{"formula": "H₂O on the (111) surface of iridium precovered with 2.9 PF₃ species per nm²", "case": "surface cell area 1.03 nm²", "xc": "r2SCAN+rVV10//rev-vdW-DF2", "remark": "the same calculation in rev-vdW-DF2 missed its lab check on clean surfaces", "adsorption energy (negative if bound) [eV]": -0.69, "change in adsorption energy from the clean surface (positive if weaker) [eV]": 0.01}
{"formula": "Si(OEt)4 adsorbed on θ-TaN(0001), with a full layer of NH in the places of the next N", "case": "adsorbed as the whole molecule, 1.12 per square nanometre", "xc": "r2SCAN+rVV10", "remark": "not checked against measurements; an idealized termination", "adsorption energy (negative if bound) [eV]": -0.96}
{"formula": "Mo(PF₃)₆ at Si-terminated MoSi₂(112) (tetragonal polymorph) precovered by 1.8 PF₃ per nm²", "case": "surface cell area 1.65 nm²", "xc": "optB88-vdW//rev-vdW-DF2", "remark": "the same calculation in rev-vdW-DF2 missed its lab check on clean surfaces; the layer rearranges into a lower form than its reference", "adsorption energy (negative if bound) [eV]": -0.96, "change in adsorption energy from the clean surface (positive if weaker) [eV]": -0.23}
{"formula": "SiHCl₃* on Co/Si-terminated CoSi(100) bearing 0.6 pre-adsorbed 1,4-diisopropyl-1,4-diazabutadiene (iPr-dad) molecules per nm²", "case": "1.56 nm² cell, iPr-dad: 1,4-diisopropyl-1,4-diazabutadiene", "xc": "r2SCAN+rVV10//rev-vdW-DF2", "remark": "the same calculation in rev-vdW-DF2 missed its lab check on clean surfaces; the energy of spin polarization is rev-vdW-DF2's; the slab's lower magnetic state isn't used", "adsorption energy (negative if bound) [eV]": -2.03}
{"formula": "BCl₃ on amorphous Si₃N₄ bearing F and NH at 4.3 and 4.3 per nm², respectively", "case": "adsorbed as the whole molecule, 0.86 per square nanometre", "xc": "RPBE-D3//r2SCAN+rVV10", "remark": "not checked against measurements; one small patch, and a learned potential made the glass; the surface is metastable, as it has a lower form", "adsorption energy (negative if bound) [eV]": -0.88}
{"formula": "TDMAT adsorbed on the bare Cu(100) surface", "case": "adsorbed as the whole molecule, 0.99 per square nanometre", "xc": "rev-vdW-DF2", "remark": "the same calculation in r2SCAN+rVV10 missed its lab check", "adsorption energy (negative if bound) [eV]": -1.27}
{"formula": "cyclo[CH₂CH₂CH₂CH₂CH₂]/η2-CuAl(001), Al/Cu termination, axes b < c < a", "xc": "optB88-vdW//rev-vdW-DF2", "remark": "the same calculation in rev-vdW-DF2 missed its lab check", "adsorption energy (negative if bound) [eV]": -0.51, "formation energy (against CH4(g) and H2(g)) [eV]": 2.97}
{"formula": "N₂O on the (110) surface of molybdenum precovered with 4.5 N(CH₃)₂ species per nm²", "case": "surface cell area 1.12 nm²", "xc": "optB88-vdW//rev-vdW-DF2", "remark": "the same calculation in rev-vdW-DF2 missed its lab check on clean surfaces; an adsorbed state may be short-lived; it may split as it lands", "adsorption energy (negative if bound) [eV]": -2.25}
{"formula": "WOCl₄ on Si-terminated tetragonal WSi₂(112) with 7.2 preadsorbed H atoms per nm²", "case": "surface cell area 1.24 nm²", "xc": "optB88-vdW//rev-vdW-DF2", "remark": "the same calculation in rev-vdW-DF2 missed its lab check on clean surfaces; the layer rearranges into a higher form than its reference, and a lower one may exist", "adsorption energy (negative if bound) [eV]": -1.63}
{"formula": "CH3 adsorbed on Ru/Si-terminated CsCl-type RuSi(110) precovered with 7.2 Cl per nm²", "case": "0.97 nm² cell", "xc": "optB88-vdW//rev-vdW-DF2", "remark": "the same calculation in rev-vdW-DF2 missed its lab check on clean surfaces; the surface itself rearranges; the layer rearranges into a higher form than its reference, and a lower one may exist", "adsorption energy (negative if bound) [eV]": -1.82, "change in adsorption energy from the clean surface (positive if weaker) [eV]": -0.03}
{"formula": "H2O adsorbed on Rh(111) precovered with 3.0 CH2CHCH2 per nm²", "case": "1.01 nm² cell", "xc": "optB88-vdW//rev-vdW-DF2", "remark": "the same calculation in rev-vdW-DF2 missed its lab check on clean surfaces", "adsorption energy (negative if bound) [eV]": -0.38}
{"formula": "I adatom on Si-terminated Mo₃Si(110) at an I precoverage of 6.7 nm⁻²", "case": "surface cell area 1.35 nm²", "xc": "RPBE//rev-vdW-DF2", "remark": "the same calculation in rev-vdW-DF2 missed its lab check on clean surfaces", "adsorption energy (negative if bound) [eV]": -0.69, "change in adsorption energy from the clean surface (positive if weaker) [eV]": 1.33}
{"formula": "SiHCl₃ adsorbed on Ni/Si-terminated NiSi(111) precovered with 1.9 dmap per nm²", "case": "1.54 nm² cell, dmap: 1-dimethylamino-2-propoxide", "xc": "RPBE//rev-vdW-DF2", "remark": "the same calculation in rev-vdW-DF2 missed its lab check on clean surfaces; the layer has a lower arrangement that the search missed", "adsorption energy (negative if bound) [eV]": 0.28}
{"formula": "Al(N(CH3)2)3 adsorbed on Al/Ni-terminated NiAl(110) precovered with 2.4 Me-amd per nm²", "case": "1.64 nm² cell, Me-amd: N,N'-dimethylacetamidinate", "xc": "optB88-vdW//rev-vdW-DF2", "remark": "the same calculation in rev-vdW-DF2 missed its lab check on clean surfaces", "adsorption energy (negative if bound) [eV]": -1.54, "change in adsorption energy from the clean surface (positive if weaker) [eV]": 1.15}
{"formula": "atomic Cl adsorbed on Si-terminated PtSi(011) (axes b < a < c) precovered with 10.1 Si per nm²", "case": "1.58 nm² cell", "xc": "rev-vdW-DF2", "remark": "this method missed its lab check on clean surfaces", "adsorption energy (negative if bound) [eV]": -3.72, "change in adsorption energy from the clean surface (positive if weaker) [eV]": 0.10}
{"formula": "pyridine adsorbed on GaN(10-10), with one NH2 on each top Ga and one H on each top N", "case": "coverage 1.01 per nm², intact", "xc": "HSE06-D3//r2SCAN+rVV10", "remark": "not checked against measurements", "adsorption energy (negative if bound) [eV]": -0.55}